revPBE+D3(BJ) predicts that GaB3P4 in P-43m has a reciprocal of the direction-averaged inverse hole effective mass of 0.239 mₑ.
PBE predicts that Zn3InGaO6 in R3m has a formation energy of -1.57 eV/atom.
PBEsol gives SrCaHfNbO6 in I-4 a density of states within about 0.2 eV of the Fermi energy of 0.269 states/eV per atom.
PBEsol gives TaNb2N3 in R32 ((0001)-plane biaxial strain: -1%) a cell parameter a of 5.026 Å, a lattice constant c of 8.620 Å, a mass per unit volume of 10.80 g/cc, a mean nearest-neighbor separation of 2.203 Å, a minimum first-shell distance around Nb of 2.205 Å and a maximum first-shell bond length around niobium of 2.214 Å.